compound; case; theory; magnetic moment [μB per atom]
O3-type CrNaO2; cell parameters taken from NaMoO2; GGA-PBE; 0.75